First-principles data

- cubic GaP, oxygen–oxygen complex (O_P–O_P), C2v-symmetric defect, net charge +2: HSE06 at r2SCAN's lattice mean O–Ga distance over 3 neighbors of the other O of the defect pair in a 64-site cell with one k-point 2.008 Å, mean O–Ga distance (one O of the defect pair to 3 Ga neighbours, 64-site cell, 1 k-point) 2.004 Å